compound	case	functional	remark	result
free-standing rutile (P42/mnm) SnO2(100) slab with 6 cation layers	2×1 cell, with 3 HF taken up on each face per 30 Å² cell	r2SCAN+rVV10	the same calculation in HSE06 missed its lab check; some molecules are loosely bound and turn easily; sensitive to the arrangement of H; the k-mesh can miss a band edge	ionisation energy from the bulk band edge (mean of both faces) 8.78 eV
a free-standing (0001) film of 4 cation layers cut from hexagonal (P-3m1) La2O3	indexed on a 3.9 × 3.9 × 6.1 Å cell, 2×2 cell, with 3 × (O replaced by 2 F) on each face per 53 Å² cell	r2SCAN+rVV10	not checked against measurements; the film left that phase as it relaxed, and what it became depends on the search; the phase may yet survive in DFT; the k-mesh can miss a band edge	mean ionization potential (IP) of the top and bottom surfaces 6.04 eV; Eea averaged over the two sides 1.42 eV; theoretical band gap (counting any surface states) 4.63 eV
free-standing (-111) slab of monoclinic (P21/c) ZrO2 with 6 cation layers	bare, doped with 2 Nd for Zr and 1 O vacancy per 44 Å² cell, dopants in the outermost cation layer	one-shot HSE06 on r2SCAN+rVV10 orbitals and geometries	not checked against measurements; the k-mesh can miss a band edge; 4f levels left out	ionisation energy I for the face near the dopant sites 6.31 eV; ionization energy at the surface far from the dopants 7.60 eV; electron affinity χ on the dopant side 1.36 eV; electron affinity (E_vac − EC), far face 2.64 eV; theoretical band gap (counting any surface states) 4.95 eV
Pca2_1 HfO2 (010) slab in vacuum (6 cation layers)	polar axis c, 2×1 cell, bare, doped with 2 N for O and 1 O vacancy per 53 Å² cell, dopants in the middle layers	r2SCAN+rVV10	not checked against measurements; the doped film is only metastable; the k-mesh can miss a band edge	IP (face with the higher vacuum level prior to doping) 8.13 eV; vacuum level minus VBM at the face whose vacuum level was lower before doping 8.12 eV; χ, face with the higher vacuum level pre-doping 4.19 eV; EA at the face with the lower vacuum level prior to doping 4.18 eV; theoretical band gap (counting any surface states) 3.94 eV
Pca2_1 Hf0.5Zr0.5O2 (001) slab in vacuum (6 cation layers)	polar axis c, Hf and Zr in alternate planes, 1×2 cell, with 2 × (OH⁻ added on the positive face and H⁺ added on the negative face), doped with 1 Ta for Hf and 1 N for O per 53 Å² cell, dopants in the outermost cation layer at the polarization's positive face	one-shot HSE06 on r2SCAN+rVV10 orbitals and geometries	not checked against measurements; includes a lasting rearrangement of the host; sensitive to the arrangement of H; the k-mesh can miss a band edge	ionization potential of the positively poled surface 7.20 eV; ionisation potential at the negatively polarised face 6.68 eV; P+ surface electron affinity 2.05 eV; EA (negative polar face) 1.53 eV; theoretical band gap (counting any surface states) 5.15 eV
free-standing (-111) slab of monoclinic (P21/c) ZrO2 with 6 cation layers	with 2 H2O taken up on each face, doped with 2 Gd for Zr and 1 O vacancy per 44 Å² cell, dopants in the second cation layer	r2SCAN+rVV10	not checked against measurements; sensitive to the arrangement of H; the k-mesh can miss a band edge; 4f levels left out	ionisation energy I for the face near the dopant sites 6.20 eV; ionization energy at the surface far from the dopants 6.60 eV; electron affinity χ on the dopant side 1.95 eV; electron affinity (E_vac − EC), far face 2.34 eV; theoretical band gap (counting any surface states) 4.25 eV
free-standing wurtzite (P6_3mc) AlN(10-10) slab with 6 cation layers	3×2 cell, bare, doped with 1 In for Al per 92 Å² cell, dopants in the middle layers	one-shot HSE06 on r2SCAN+rVV10 orbitals and geometries	not checked against measurements; the k-mesh can miss a band edge	higher of the two faces' vacuum levels minus the valence band edge energy 6.46 eV; ionization energy (IE) on the side with the lower vacuum energy 6.42 eV; E_vac − E_CBM at the surface with the higher vacuum level 2.51 eV; electron affinity (E_vac − EC), lower-E_vac surface 2.48 eV; theoretical band gap (counting any surface states) 3.95 eV
free-standing rutile (P42/mnm) TiO2(110) slab with 6 cation layers	2×1 cell, bare, doped with 1 Ba for Ti and 1 O vacancy per 38 Å² cell, dopants in the outermost cation layer	one-shot HSE06 on r2SCAN+rVV10 orbitals and geometries	not checked against measurements; the k-mesh can miss a band edge	ionisation energy I for the face near the dopant sites 7.06 eV; ionization energy at the surface far from the dopants 8.34 eV
isolated TiO2(110) slab of 12 cation layers cleaved from bulk anatase (I41/amd)	with 3 H2O taken up on each face per 25 Å² cell	r2SCAN+rVV10	the same calculation in HSE06 missed its lab check; some molecules are loosely bound and turn easily; sensitive to the arrangement of H; the k-mesh can miss a band edge	ionization energy (IE) from the bulk VBM to the higher of the two faces' vacuum levels 6.17 eV; bulk-based ionization potential (IP) of the surface with lower E_vac 6.12 eV
free-standing (001) slab of monoclinic (P21/c) Hf0.5Zr0.5O2 with 6 cation layers	Hf and Zr in alternate planes, 2×1 cell, bare, doped with 2 Dy for Hf and 1 O vacancy per 53 Å² cell, dopants in the middle layers	one-shot HSE06 on r2SCAN+rVV10 orbitals and geometries	not checked against measurements; the k-mesh can miss a band edge; 4f levels left out	IP (face with the higher vacuum level prior to doping) 7.97 eV; vacuum level minus VBM at the face whose vacuum level was lower before doping 8.13 eV; χ, face with the higher vacuum level pre-doping 3.49 eV; EA at the face with the lower vacuum level prior to doping 3.65 eV; theoretical band gap (counting any surface states) 4.48 eV
free-standing wurtzite (P6_3mc) GaN(11-20) slab with 10 cation layers	with 3 H2O taken up on each face per 29 Å² cell	one-shot HSE06 on r2SCAN+rVV10 orbitals and geometries	not checked against measurements; sensitive to the arrangement of H; the k-mesh can miss a band edge	mean ionization potential (IP) of the top and bottom surfaces 6.37 eV; Eea averaged over the two sides 2.79 eV
free-standing (-111) slab of monoclinic (P21/c) Hf0.5Zr0.5O2 with 6 cation layers	Hf and Zr in alternate planes, bare, doped with 1 Zn for Hf and 1 O vacancy per 44 Å² cell, dopants in the outermost cation layer	r2SCAN+rVV10	not checked against measurements; the k-mesh can miss a band edge	ionisation energy I for the face near the dopant sites 6.92 eV; ionization energy at the surface far from the dopants 6.83 eV; electron affinity χ on the dopant side 2.97 eV; electron affinity (E_vac − EC), far face 2.88 eV; theoretical band gap (counting any surface states) 3.95 eV
Pca2_1 ZrO2 (001) slab in vacuum (6 cation layers)	polar axis c, with 2 NH3 taken up on each face per 27 Å² cell, faces named by its polarization as cut	r2SCAN+rVV10	not checked against measurements; the film left that phase as it relaxed, and what it became depends on the search; sensitive to the arrangement of H; the k-mesh can miss a band edge	ionization potential of the positively poled surface 4.39 eV; ionisation potential at the negatively polarised face 4.39 eV
free-standing (001) slab of monoclinic (P21/c) Hf0.5Zr0.5O2 with 6 cation layers	Hf and Zr in alternate planes, with 3 H2O taken up on each face per 27 Å² cell	r2SCAN+rVV10	the same calculation in HSE06 missed its lab check; some molecules are loosely bound and turn easily; sensitive to the arrangement of H; the k-mesh can miss a band edge	ionization energy (IE) from the bulk VBM to the higher of the two faces' vacuum levels 7.12 eV
a free-standing (-111) film of 6 cation layers cut from monoclinic (P21/c) Hf0.5Zr0.5O2	Hf and Zr in alternate planes, bare, doped with 1 Ca for Hf and 1 O vacancy per 44 Å² cell, dopants in the second cation layer	r2SCAN+rVV10	not checked against measurements; includes a move of the O vacancy to the surface; the k-mesh can miss a band edge	ionisation energy I for the face near the dopant sites 6.09 eV; ionization energy at the surface far from the dopants 6.82 eV; electron affinity χ on the dopant side 2.33 eV; electron affinity (E_vac − EC), far face 3.07 eV; theoretical band gap (counting any surface states) 3.76 eV
free-standing (001) slab of monoclinic (P21/c) ZrO2 with 6 cation layers	2×1 cell, bare, doped with 1 Be for Zr and 1 O vacancy per 54 Å² cell, dopants in the second cation layer	r2SCAN+rVV10	not checked against measurements; the k-mesh can miss a band edge	ionisation energy I for the face near the dopant sites 8.07 eV; ionization energy at the surface far from the dopants 8.11 eV; electron affinity χ on the dopant side 3.87 eV; electron affinity (E_vac − EC), far face 3.91 eV; theoretical band gap (counting any surface states) 4.20 eV
T-phase (P42/nmc) Hf0.5Zr0.5O2 (101) film with 6 layers of metal ions and vacuum on both sides	indexed on a 3.6 × 3.6 × 5.2 Å cell, Hf and Zr in alternate planes, bare, doped with 1 Ba for Hf and 1 O vacancy per 45 Å² cell, dopants in the middle layers	r2SCAN+rVV10	not checked against measurements; includes the doped film's leaving its phase; the k-mesh can miss a band edge	higher of the two faces' vacuum levels minus the valence band edge energy 6.85 eV; ionization energy (IE) on the side with the lower vacuum energy 6.47 eV; E_vac − E_CBM at the surface with the higher vacuum level 2.79 eV; electron affinity (E_vac − EC), lower-E_vac surface 2.40 eV; theoretical band gap (counting any surface states) 4.07 eV
freestanding Hf0.5Zr0.5O2 membrane with (001) faces and 6 cation layers, derived from the antipolar orthorhombic Pbca polymorph	indexed on a 10.0 × 5.2 × 5.1 Å cell, Hf and Zr in alternate planes, bare, doped with 1 Ge for Hf per 53 Å² cell, dopants in the second cation layer	one-shot HSE06 on r2SCAN+rVV10 orbitals and geometries	not checked against measurements; the k-mesh can miss a band edge	ionisation energy I for the face near the dopant sites 8.45 eV; ionization energy at the surface far from the dopants 7.46 eV; electron affinity χ on the dopant side 3.69 eV; electron affinity (E_vac − EC), far face 2.71 eV; theoretical band gap (counting any surface states) 4.75 eV
substrate-free cubic CeO2 film (Fm-3m fluorite phase, (100) orientation, 4 cation layers)	bare	r2SCAN+rVV10	the same calculation in HSE06 missed its lab check; the k-mesh can miss a band edge	ionisation energy from the bulk band edge (mean of both faces) 7.54 eV
a free-standing (100) film of 6 cation layers cut from polar orthorhombic (Pca21) ZrO2	polar axis c, 1×2 cell, bare, doped with 1 Y for Zr and 1 interstitial H per 51 Å² cell, dopants in the second cation layer	r2SCAN+rVV10	not checked against measurements; the doped film is only metastable; includes a move of the H to the surface; the k-mesh can miss a band edge	ionisation energy I for the face near the dopant sites 6.19 eV; ionization energy at the surface far from the dopants 7.58 eV; electron affinity χ on the dopant side 2.83 eV; electron affinity (E_vac − EC), far face 4.21 eV; theoretical band gap (counting any surface states) 3.37 eV
free-standing rutile (P42/mnm) GeO2(101) slab with 6 cation layers	in-plane lattice relaxed, with areas as cut, bare	one-shot HSE06 on r2SCAN+rVV10 orbitals and geometries	this method missed its lab check; the k-mesh can miss a band edge	ionisation energy from the bulk band edge (mean of both faces) 8.88 eV
unsupported (010) nanosheet of 10 cation layers taken from the θ polymorph of Al2O3 (C2/m)	indexed on a 11.8 × 2.9 × 5.6 Å cell, with 3 H2O taken up on each face per 64 Å² cell	r2SCAN+rVV10	not checked against measurements; sensitive to the arrangement of H; the k-mesh can miss a band edge	mean ionization potential (IP) of the top and bottom surfaces 7.40 eV; Eea averaged over the two sides 2.38 eV; theoretical band gap (counting any surface states) 5.02 eV
free-standing (-111) slab of monoclinic (P21/c) ZrO2 with 6 cation layers	bare, doped with 2 Sc for Zr and 1 O vacancy per 44 Å² cell, dopants in the middle layers	one-shot HSE06 on r2SCAN+rVV10 orbitals and geometries	not checked against measurements; the k-mesh can miss a band edge	higher of the two faces' vacuum levels minus the valence band edge energy 7.60 eV; ionization energy (IE) on the side with the lower vacuum energy 7.48 eV; E_vac − E_CBM at the surface with the higher vacuum level 2.62 eV; electron affinity (E_vac − EC), lower-E_vac surface 2.50 eV; theoretical band gap (counting any surface states) 4.98 eV
free-standing (001) slab of monoclinic (P21/c) Hf0.5Zr0.5O2 with 6 cation layers	Hf and Zr in alternate planes, 2×1 cell, bare, doped with 2 In for Hf and 1 O vacancy per 53 Å² cell, dopants in the second cation layer at the face with the lower vacuum level before doping	r2SCAN+rVV10	not checked against measurements; includes a lasting rearrangement of the host; the k-mesh can miss a band edge	IP (face with the higher vacuum level prior to doping) 8.01 eV; vacuum level minus VBM at the face whose vacuum level was lower before doping 7.90 eV; χ, face with the higher vacuum level pre-doping 4.38 eV; EA at the face with the lower vacuum level prior to doping 4.27 eV; theoretical band gap (counting any surface states) 3.63 eV